Ru3PtGeSi3 [P4mm] by r²SCAN => atomic volume 13.1 A^3/atom
Nb2CN [I41/amd] by r²SCAN => atomic volume 11.0 A^3/atom
Y3PtAg2 [P4/mmm] by r2SCAN+SOC => atomic volume 22.8 A^3/atom
HfNbAg [P4/nmm] by BLYP => atomic volume 19.9 A^3/atom
Cd4Se2STe [Pm] by PET-OMat-S+D3(BJ) (machine-learned potential) => atomic volume 29.2 A^3/atom
BaSr3Ca4Sb4 [Amm2] by PET-OMat-S (machine-learned potential) => atomic volume 35.9 A^3/atom
InGaAl2N4 [C2/m] by PBE0 => atomic volume 9.6 A^3/atom
half-Heusler HfRhAs [F-43m] by DFT-LDA => atomic volume 17.8 A^3/atom